Crystal & Symmetry & Case & Functional & Remark & Surface energy [J/m²] \\
\hline
MoN & I4/mmm & (110) surface, 8.0 Å film & PBE & doubtful: it includes the strain energy of another functional's geometry & 1.62 \\
CsCd4P3 & R-3m & (11-20) surface, 10.9 Å film & PET-OMAD-S (machine-learned potential) & - & 0.46 \\
KH (110) surface & Fm$\bar{3}$m & film thickness 7.9 Å & vdW-DF-C09 & - & 0.44 \\
MnP-type NiSi (001) surface & Pnma & film thickness 8.3 Å & PBE & doubtful: it includes the strain energy of another functional's geometry & 1.92 \\
SnSiO$_4$ (010) surface & Cmmm & film thickness 9.7 Å & SevenNet-0+D3(BJ) (machine-learned potential) & - & 1.53 \\
SnInPd (11$\bar{2}$0) surface & P3m1 & film thickness 5.1 Å & MACE-MPA-0 (machine-learned potential) & - & 0.56 \\
Mn$_2$Sb (100) surface & P4/nmm & film thickness 7.7 Å & SevenNet-l3i5 (machine-learned potential) & not the ground state & 1.16 \\
ZrBaO$_3$ (100) surface & I4/mcm & film thickness 6.0 Å & r2SCAN+D3(BJ)-ATM & - & 1.26 \\
MoW (010) surface & Pmm2 & film thickness 20.0 Å & PET-OMAD-S (machine-learned potential) & - & 3.25 \\
In$_5$N$_2$P$_2$As (100) surface & I$\bar{4}$m2 & film thickness 7.9 Å & PBEsol & - & 0.65 \\
CrMo$_2$WN$_4$ (11$\bar{2}$0) surface & P$\bar{3}$m1 & film thickness 5.6 Å & LDA & doubtful & 2.79 \\
MoW$_2$GeSi$_5$ (010) surface & Cm & film thickness 9.1 Å & PBEsol & - & 2.40 \\